crystal	method	remark	BDE at 0 K [eV]
the gas-phase dissociation AlHMe2 → AlHMe + CH3	CCSD(T)//ωB97X-D3(BJ)	not checked against measurements	3.52